RPBE//rev-vdW-DF2 gives the reaction RhCl(CO)2* → RhCl(CO)* + CO* on Si-terminated MnP-type RhSi(011) (axes b < a < c) precovered with 7.6 I per nm² (cell cross-section 1.58 nm^2) (remark: the layer rearranges into a higher form than its reference, and a lower one may exist; it binds differently on the clean surface) a ΔΔE_TS (covered − clean, each vs. gas phase) of 4.00 eV.

HSE predicts that C_N–C_N in beta-silicon nitride (lowest-energy structure taken separately for each charge) (remark: the pair may not be bound; not checked against measurements) has a relaxation volume (charge state -2, electron reservoir at the VBM) of 7.6 Å^3, a relaxation volume ΔV_rel of the -2 charge state, Fermi energy at the conduction band edge of 3.2 Å^3, a biaxial strain coefficient of the formation energy ((001) plane, tensile strain positive) in charge state -2, Fermi energy at the valence-band maximum of -126 meV/%, a lowest slope of formation energy vs. tensile strain among defect orientations, uniaxial stress along [100], charge -2, Fermi level at the valence band maximum of -99 meV/% and a max ∂E_form/∂ε for [100] uniaxial stress, tension positive, maximum taken over orientations, charge state q = -2, εF = VBM of 80 meV/%.